| formula | space group | system | functional | remark | magnetic moment [μB per atom] |
|---|---|---|---|---|---|
| barium cobalt nitride (Ba2CoN2) | C2/m, No. 12 | (010) surface, 5.6 Å film | HSE06 | doubtful: the cells may be in different spin or electronic states, so their differences needn't come from the stated change | 0.40 |
| intermetallic MnNi2Al3 | P4/mmm, No. 123 | - | r2SCAN | - | 0.41 |
| intermetallic Y4Co4InGa | P4/m, No. 83 | - | HISS | doubtful: it relaxed to a cell whose proportions differ from the given one's by over 8% | 0.47 |
| manganese cobalt oxide (Mn2CoO6) | C2/m, No. 12 | freestanding sheet, 1 layer | rVV10 | not the ground state | 0.76 |
| nickel tungstate | P21/c, No. 14 | - | HSE06 | - | 0.33 |
| intermetallic Co4Ni | I4/m, No. 87 | - | HSE12s | doubtful: the cell isn't fully relaxed | 1.83 |
| Sr2NiO3Cl | - | (100) film, about 8 Å thick, with Mn for the outermost Ni | r2SCAN | - | 0.36 |
| intermetallic Ti6MoCo5 | Immm, No. 71 | - | PBEsol | - | 0.17 |